r²SCAN+rVV10 run on amorphous HfO2 with 6.7 OH per nm², reaction [C2H5O]* + Hf(MeCp)2Me(OMe) → Me* + [C2H5O]Hf(MeCp)2(OMe) (Hf(MeCp)2Me(OMe) = methoxo(methyl)bis(methylcyclopentadienyl)hafnium) at a full inhibitor layer of ethanol (bound by EtOH + OH* → C2H5O* + H2O; 5.9 per nm²), 1.19 nm² cell (remark: not checked against measurements; a higher saddle may lie on the way; one patch of a glass that a learned potential made) finished: energy of the transition state with respect to the separated reactants = 2.72 eV, activation barrier from the adsorbed state = 3.56 eV
transition-state theory on r²SCAN+rVV10 run on TiN(111) slab with F adatoms filling all the positions that would continue the N sublattice, tetrakis(dimethylamido)hafnium adsorbed, 0.93 nm² of surface per supercell (remark: not checked against measurements) finished: common logarithm of k_des in s⁻¹ for the molecularly adsorbed species leaving intact at 150 °C = 12.6
optB88-vdW//r²SCAN+rVV10 run on a-SiO₂ slab with 4.1 surface OH per nm², reaction O-[C3H9Si]* + Ni(dmap)2 → O-Ni(dmap)* + [C3H9Si]dmap (Ni(dmap)2 = bis(1-dimethylamino-2-propoxo)nickel) at a full inhibitor layer of (dimethylamino)trimethylsilane (bound by SiMe3(NMe2) + H* → SiC3H9* + C2H7N; 2.8 per nm²), 1.45 nm² of surface per supercell (remark: not checked against measurements; one patch of a glass that a learned potential made; the slab has a lower form) finished: reaction energy to the adsorbed products, relative to the separated reactants = 1.13 eV, overall energy change of reaction from isolated reactants to isolated products = 0.95 eV
rev-vdW-DF2//r²SCAN+rVV10 run on bare tungsten(110), reaction SiH(NMe2)3 → Si(NMe2)3* + H* (SiH(NMe2)3 = tris(dimethylamino)silane) at a full inhibitor layer of aniline (bound by aniline → C6H6N* + ½ H2; 2.7 per nm²), 1.48 nm² of surface per supercell (remark: not checked against measurements) finished: energy of the transition state with respect to the separated reactants = 0.96 eV, activation barrier from the adsorbed state = 1.69 eV, reaction energy to the adsorbed products, relative to the separated reactants = -0.79 eV
transition-state theory on rev-vdW-DF2//r²SCAN+rVV10 run on Cu(100)-c(2×2)-Cl (fourfold hollow sites), reaction RuO4 → RuO3(Cl)* + O* (insertion of its Ru=O into the surface's bond to Cl, with what it took from the surface in brackets, in which further bonds part too), supercell area 1.01 nm², p_gas = 10 Pa (remark: this method missed its lab check on sticking probabilities; a higher saddle may lie on the way; other bonds change too; the saddle may be that of another motion) finished: log10 kr (reverse reaction, kr in s⁻¹) at 250 °C = 1.7
r²SCAN+rVV10 run on bare ruthenium(101̄0), reaction Ru(EtCp)2 → C14H17Ru* + H* (by C-H scission; Ru(EtCp)2 = bis(ethylcyclopentadienyl)ruthenium) at a full inhibitor layer of (dimethylamino)trimethylsilane (bound by SiMe3(NMe2) → SiC5H14N* + ½ H2; 2.2 per nm²), less one molecule per cell,, 0.92 nm² of surface per supercell (remark: not checked against measurements; r2SCAN+rVV10's magnetism here may be an artefact) finished: energy of the transition state with respect to the separated reactants = -0.66 eV, shift of the transition-state energy by the inhibitor, inhibited less uninhibited surface, each at its best site = 2.84 eV, reaction energy to the adsorbed products, relative to the separated reactants = -1.74 eV
r²SCAN+rVV10 run on Si₀.₅Ge₀.₅(100) surface with each dimer's Si bearing OH and its Ge bearing H, on alternate sides of the dimer row, reaction Ge-H* + MoO2Cl2 → Ge-(MoO2Cl2·H)*, 1.22 nm² of surface per supercell (remark: one random arrangement of the alloy) finished: H–Mo separation at the saddle point for the bond that forms = 1.78 Å, O–Ge separation at the saddle point for the bond that forms = 2.49 Å, dTS(Ge–H) of the bond cleaved in the reaction = 1.96 Å, minimum possible magnitude of the transition state's imaginary frequency = 162 1/cm